Task: estimate the DFT (PBEsol) result for a W_Co center in B20 CoSi (P2₁3) (1 in 16).
Answer: substitutional energy 2.61 eV